Calculated properties

CuH4WNTe4 (I-4) by LDA → hole mass (harmonic mean over directions) 0.658 m_e
K2FeO2F4 (C2/m, #12) by PBEsol (remark: doubtful: two programs disagree under PBEsol) → hole mass (harmonic mean over directions) 6.280 m_e
Sn2SeTe (Pmn21, #31), uniaxial ε_[100] = +2.4%, ε_⊥ = 0 by r²SCAN+rVV10 → hole mass (harmonic mean over directions) 0.226 m_e, energy relative to the unstrained cell 3.415 meV/atom, uniaxial stress, positive in tension 1.504 GPa
NaBr (sodium bromide) (P63/mmc, #194), external pressure of 3 GPa by PBEsol → hole mass (harmonic mean over directions) 0.918 m_e
LiGaSe2 (lithium gallium selenide) (Pccm, #49) by r²SCAN+D3(BJ) → hole mass (harmonic mean over directions) 0.551 m_e, energy relative to the Ibam order 22.02 meV/atom
Sc2SeTe2 (R3m), +2.4% biaxial strain in the (0001) plane, other dimensions held by r²SCAN+rVV10 → hole mass (harmonic mean over directions) 0.606 m_e, energy relative to the unstrained cell 10.00 meV/atom, mean in-plane stress, positive in tension 2.362 GPa
Si2HCl5 (P21/c, #14), external pressure of 1.5 GPa by r²SCAN+D3(BJ)-ATM → hole mass (harmonic mean over directions) 2.374 m_e
CO2 (carbon dioxide) (P42/mnm, #136), external pressure of 0.5 GPa by r²SCAN (remark: doubtful) → hole mass (harmonic mean over directions) 2.753 m_e
SiS2-type beryllium chloride by r²SCAN → hole mass (harmonic mean over directions) 2.871 m_e
LaLuV2O8 (I-4m2, #119), -2.4% biaxial strain in (100), no Poisson relaxation by r²SCAN (remark: doubtful) → hole mass (harmonic mean over directions) 1.492 m_e
MgPb4S3Se2 (I4/mmm, #139) by PBEsol (remark: doubtful) → hole mass (harmonic mean over directions) 0.158 m_e
C4H10N2S4 (P21/c, #14) by r²SCAN+D4 → hole mass (harmonic mean over directions) 1.329 m_e
Na5PO4Te (P4/nmm, #129) by AM05 (remark: doubtful) → hole mass (harmonic mean over directions) 1.683 m_e
CsHgTlCl6 (P312, #149) by BLYP (remark: doubtful) → hole mass (harmonic mean over directions) 4.839 m_e
Cs2InCl5 (P4/mmm, #123) by r²SCAN (remark: doubtful) → hole mass (harmonic mean over directions) 1.755 m_e
Sr4Sn3O10 (I4/mmm, #139), (100)-plane biaxial strain: +2.4% by r²SCAN+rVV10 → hole mass (harmonic mean over directions) 1.336 m_e
C9H4Cl3IO (P-1), at 3 GPa by rVV10 → hole mass (harmonic mean over directions) 2.226 m_e
TlLi2BiCl6 (R-3), at 2 GPa by PBEsol → hole mass (harmonic mean over directions) 0.616 m_e
Cd5SeTe4 (I-4, #82) by PBEsol → hole mass (harmonic mean over directions) 0.135 m_e, shear modulus (Hill average) 14.20 GPa, Young's modulus (Hill average) 38.41 GPa, elastic constant C11 59.03 GPa, elastic constant C12 33.61 GPa
CsIO3 (R3m), -2.4% biaxial strain in the (0001) plane by r²SCAN (remark: doubtful: two programs disagree under PBEsol) → hole mass (harmonic mean over directions) 0.811 m_e
Ba3As2S8 (P-3m1, #164), (0001)-plane biaxial strain: +1.5% by LDA → hole mass (harmonic mean over directions) 0.818 m_e, median energy of the optical transitions 5.560 eV
BaSr2CaS4 (Cmmm), -3% biaxial strain in the (001) plane, other dimensions held by r²SCAN → hole mass (harmonic mean over directions) 0.558 m_e, energy relative to the unstrained cell 21.57 meV/atom, mean in-plane stress, positive in tension -4.345 GPa
wolframite-type MgWO4 (P2/c), -0.5% biaxial strain in the (001) plane by r²SCAN (remark: doubtful) → hole mass (harmonic mean over directions) 4.086 m_e
Hf2GeSiO8 (P-4m2, #115), (001)-plane biaxial strain: +1% by PBEsol → hole mass (harmonic mean over directions) 2.967 m_e, energy relative to the unstrained cell 1.948 meV/atom, mean in-plane stress, positive in tension 2.885 GPa